Simulation summary

Crystal & Symmetry & System & Theory & Result \\
\hline
orthorhombic perovskite GaO$_3$Y & - & Cd-on-Ga substitution, substitution level 1/8 & DFT-r2SCAN & a-axis length 5.625 Å; length of lattice vector b 7.593 Å; unit-cell parameter c 5.282 Å; average bond length at the dopant site (6 nearest neighbors) 2.168 Å; ΔV$_{atom}$/V$_{atom}$ 2.779 % \\
C$_6$NbTa$_3$V$_2$ & P4mm & Ti-on-vanadium substitution (site 1 of 2), substitution level 1/8 & DFT-r2SCAN & a-axis length 3.111 Å; unit-cell parameter c 13.11 Å; average bond length at the dopant site (6 nearest neighbors) 2.184 Å; ΔV$_{atom}$/V$_{atom}$ 0.449 % \\